First-principles data

At the GGA-PBEsol level, a (10-10)-oriented hexagonal Hf2NiAsP surface [P63/mmc] (6.5 Å film) shows an E_vac − EF of 3.98 eV.
At the EV93 level, a thin (001)-oriented layer of FeNi2 (about 9 Å thick) shows an E_vac − EF of 4.12 eV.
According to r²SCAN, a (110)-oriented tetragonal TaNbMoMn surface [P4mm] (8.8 Å film) (remark: doubtful: the cells may be in different spin or electronic states, so their differences needn't come from the stated change) has an E_vac − EF of 4.55 eV.
According to LDA, the (10-10) surface of Mg2RhSi [P63/mmc] (10.8 Å film) has an E_vac − EF of 3.88 eV.